Simulation summary

When ordered Hf0.5Ti0.5O2 (space group No. 119) ((001) plane strained biaxially by +2%) is calculated with DFT-PBEsol, the E_strained − E_unstrained is 8.728 meV/atom and the average in-plane stress (tensile positive) is 5.758 GPa. We ran DFT-PBE on BaPbF4 (space group No. 166) and found that its Voigt–Reuss–Hill shear modulus is 22.45 GPa, its Hill Young's modulus EH is 59.91 GPa, its c11 is 89.01 GPa, its c12 is 45.37 GPa and its c13 is 45.71 GPa.